Ba$_{3}$RuN$_{3}$ (0001) (No. 176), d$_{slab}$ = 10.9 Å
functional: PBEsol
EA: 2.36 eV

InGa$_{5}$Te$_{4}$S$_{2}$ (No. 8), nanosheet, thickness 1 layer
functional: BEEF-vdW
m$_{h}$* (harmonic average over directions): 0.317 m_0

mullite-type Bi$_{2}$Fe$_{4}$O$_{9}$
functional: PBEsol+DMFT
remark: not the ground state
maximum dynamically screened moment of a d shell in the paramagnetic state: 4.716 μB
maximum equal-time d-shell moment: 4.742 μB

Zr$_{2}$CSi (No. 31)
functional: PBEsol
N(E) within ~0.2 eV of E$_{F}$: 0.338 states/eV per atom

Sr$_{2}$Pd$_{4}$As$_{3}$ (No. 119)
functional: PET-OMAD-S (machine-learned potential)
remark: without LO-TO splitting
ω$_{max}$(Γ): 272 cm^-1

Ga$_{6}$Ge$_{5}$ (No. 167), neutral point defect V$_{Ge}$ (6-fold site), 44-site supercell, μ_Ga at the Ga-rich limit
functional: PBEsol
defect formation energy: 1.29 eV

Pt (P63/mmc), (0001) surface, 11.5 Å film
functional: TM
remark: doubtful: it includes the strain energy of another functional's geometry
E$_{surf}$: 1.91 J/m²
experiment: Pt (Fm-3m): mean surface energy 2.28 J/m² (polycrystal)

Pd$_{3}$AuSn$_{2}$Sb$_{6}$ (No. 148), point defect Ag$_{Pd}$, sublattice concentration 1/6
functional: r²SCAN
N(E) within ~0.4 eV of E$_{F}$: 0.425 states/eV per atom

NiCuAl$_{4}$ (No. 164), neutral point defect V$_{Al}$ (12-fold site), 24 atoms per supercell
functional: r²SCAN-L
N(E) within ~0.4 eV of E$_{F}$: 0.391 states/eV per atom

Sr$_{2}$RhAuN (No. 123), point defect C$_{N}$, sublattice concentration 1/6
functional: r²SCAN
N(E) within ~0.4 eV of E$_{F}$: 0.370 states/eV per atom

Mg$_{2}$Rh$_{2}$Si (No. 127), neutral point defect Mg$_{Si}$, 40-atom cell, μ$_{i}$ = μ$_{i}$(pure element)
functional: PBEsol
defect formation energy: 1.38 eV

CaAg$_{4}$ZnGa$_{2}$ (10$\bar{1}$0) (No. 166), d$_{slab}$ = 5.1 Å
functional: PET-OMAD-S (machine-learned potential)
E$_{surf}$: 0.72 J/m²

Mg6SiCTe2 (Fm-3m)
functional: revTPSS
m$_{h}$* (harmonic average over directions): 0.244 m_0

Mg$_{3}$ZnHf$_{4}$N$_{8}$ (No. 5)
functional: HSE06
median optical excitation energy: 7.814 eV
mixing energy relative to ZnHfN$_{2}$ and MgHfN$_{2}$ in the I$\bar{4}$2d structure: -0.022 meV atom⁻¹

Ag$_{5}$Cu (No. 164)
functional: PBEsol
atomic volume: 15.9 Å³ per atom

BaCoTe₂O₈(100) (No. 12), thickness t = 8.4 Å
functional: HISS
theoretical bandgap energy: 3.15 eV

Pb2TaRuO6 (R-3), (11-20) surface, 5.6 Å film
functional: HSE06
EA: 3.08 eV

NbVSb$_{4}$ (010) (No. 8), d$_{slab}$ = 5.4 Å
functional: HISS
remark: doubtful: it includes the strain energy of another functional's geometry
E$_{surf}$: 1.24 J/m²

PtSbSe (11$\bar{2}$0) (No. 156), d$_{slab}$ = 15.5 Å
functional: PBEsol
WF: 4.95 eV

ZrNbAlC (P-6m2)
functional: PBEsol
lowest optical-branch frequency at the BZ center (negative for an imaginary mode): 76.58 cm^-1

Cd$_{4}$Hg$_{4}$Se$_{2}$TeS$_{5}$ (No. 8)
functional: Stillinger-Weber (force field)
incompressibility: 58 GPa

CaMn2NP, (100) film, about 7 Å thick (on the ordered crystal's own axes), with Fe for the outermost Mn
functional: HSE06
net magnetic moment μ: 1.12 μB/atom

A15 Ti$_{3}$Pt
functional: PBEsol
theoretical bandgap energy: 0.00 eV
experiment: band gap 0 eV (A15, a metal, no gap)

Sc$_{8}$Se$_{3}$S$_{4}$ (No. 12)
functional: HSEsol
N(E) within ~0.4 eV of E$_{F}$: 0.369 states/eV per atom

Ga$_{2}$AlBAs$_{4}$ (No. 111), neutral point defect V$_{As}$, 64 atoms per supercell
functional: r²SCAN
mean outward relaxation of the nearest neighbours around the defect: 0.602 angstrom
largest host-atom relaxation distance: 0.669 angstrom

Cs2SiH2F4 (C2/m), (010) surface, 5.9 Å film
functional: HSE06
ionization potential (IP): 6.33 eV

CaPtGe (P21/c), Al substituting for Ge, 25% Al
functional: r²SCAN
length of lattice vector a: 6.034 angstrom
unit-cell parameter b: 5.929 angstrom
unit-cell parameter c: 7.882 angstrom
mean dopant-site bond length (CN = 3): 2.449 angstrom
atomic volume change ΔΩ/Ω$_{0}$: 0.264 %

Zn3SiGe2C3S3 (P31m)
functional: PBEsol
low-frequency dielectric constant: 11.4

UNi$_{2}$ (No. 194), neutral point defect U$_{Ni}$ (site 2 of 2), 36 atoms per supercell
functional: PBEsol
spin polarization ratio near the Fermi energy: 17.24 %

ScPd$_{6}$Ga$_{2}$ (100) (No. 12), d$_{slab}$ = 7.6 Å
functional: HISS
WF: 4.74 eV

Rb$_{2}$LiAlF$_{6}$ (No. 164)
functional: PBEsol
incompressibility: 25 GPa

Sc2PdCuAl4 (Amm2)
functional: OFR2
N(E) within ~0.2 eV of E$_{F}$: 0.309 states/eV per atom